DFT results

Within DFT (PBEsol), Zr₃Si₃N₈ [R3] (-1.5% biaxial strain in the (0001) plane) is found to have a lattice strain perpendicular to the (0001) planes of 0.808 %. Within rev-vdW-DF2, BP [P-6m2] (-2% biaxial strain in the (0001) plane) is found to have a lattice strain perpendicular to the (0001) planes of -0.175 %. FeIr [R3̄m] (+3% biaxial strain in the (0001) plane) was studied in DFT (PBEsol), where its lattice strain perpendicular to the (0001) planes equals -1.484 %. ScInAlGaO₆ [R3] (-1.5% biaxial strain in the (0001) plane) was studied in DFT (PBEsol) (remark: doubtful), where its lattice strain perpendicular to the (0001) planes equals 1.228 %. Within r2SCAN meta-GGA, Nb₃WMo₃ [R3m] (+1% biaxial strain in the (0001) plane) is found to have a lattice strain perpendicular to the (0001) planes of -0.725 %. Within DFT (PBEsol), Ga₅AlN₆ [P3m1] (+0.8% biaxial strain in the (0001) plane) is found to have a lattice strain perpendicular to the (0001) planes of -0.390 %. ReSSe [P3̄m1] (-2% biaxial strain in the (0001) plane) was studied in PBE+D3(BJ), where its lattice strain perpendicular to the (0001) planes equals 2.422 %. Within DFT (PBE), KYS₂ [R3̄m] (-1.5% biaxial strain in the (0001) plane) is found to have a lattice strain perpendicular to the (0001) planes of 0.927 %. ordered Mg₀.₂₅Cd₀.₅Zn₀.₂₅O [P3m1] (-3% biaxial strain in the (0001) plane) was studied in DFT (PBEsol), where its lattice strain perpendicular to the (0001) planes equals 2.810 %. ordered GaAs₀.₈₇₅P₀.₁₂₅ [P3m1] (-1.6% biaxial strain in the (0001) plane) was studied in DFT (PBEsol), where its lattice strain perpendicular to the (0001) planes equals 0.630 %. Within DFT (PBEsol), TlBiSeTe [R3m] (-2% biaxial strain in the (0001) plane) is found to have a lattice strain perpendicular to the (0001) planes of 2.423 %. Within PBE+D3(BJ), WCrS2Se2 [P3m1] (-1% biaxial strain in the (0001) plane) is found to have a lattice strain perpendicular to the (0001) planes of 0.396 %. ordered Ga₁.₅Al₀.₅O₃ [R3] (+1.5% biaxial strain in the (0001) plane) was studied in DFT (PBE), where its lattice strain perpendicular to the (0001) planes equals -0.943 %. FeNiTi₂O₆ [R3] (-1% biaxial strain in the (0001) plane) was studied in DFT (PBE), where its lattice strain perpendicular to the (0001) planes equals 1.413 %. wurtzite GaP [P6₃mc] (-0.5% biaxial strain in the (0001) plane) was studied in DFT (PBE), where its lattice strain perpendicular to the (0001) planes equals 0.176 %. Within DFT (PBE), Nb4C2PS [P-6m2] (+1.2% biaxial strain in the (0001) plane) is found to have a lattice strain perpendicular to the (0001) planes of -1.110 %. ordered In₀.₂₅Ga₀.₇₅Sb [P3m1] (+3% biaxial strain in the (0001) plane) was studied in DFT (PBEsol), where its lattice strain perpendicular to the (0001) planes equals -1.293 %. Within DFT (PBE), Ti₄VCN₄ [R3m] (+1.5% biaxial strain in the (0001) plane) is found to have a lattice strain perpendicular to the (0001) planes of -0.973 %. SrMn₂As₂ [P3̄m1] (+1.6% biaxial strain in the (0001) plane) was studied in DFT (PBE), where its lattice strain perpendicular to the (0001) planes equals -0.829 %. ordered W₀.₅Mo₀.₅Se₀.₅Te₁.₅ [P3m1] (-1% biaxial strain in the (0001) plane) was studied in rev-vdW-DF2, where its lattice strain perpendicular to the (0001) planes equals 0.476 %. Within DFT (PBEsol), TaNbC [P3m1] (+1.5% biaxial strain in the (0001) plane) is found to have a lattice strain perpendicular to the (0001) planes of -0.822 %. Within PBE+D3(BJ), ordered MoS₁.₅Se₀.₅ [P3m1] (-3% biaxial strain in the (0001) plane) is found to have a lattice strain perpendicular to the (0001) planes of 1.124 %. RhCo₂ [P3̄m1] (+1% biaxial strain in the (0001) plane) was studied in DFT (PBEsol), where its lattice strain perpendicular to the (0001) planes equals -0.651 %. ordered Ge₂.₅Si₀.₅N₄ [R3̄m] (+1.5% biaxial strain in the (0001) plane) was studied in DFT (PBE), where its lattice strain perpendicular to the (0001) planes equals -0.371 %.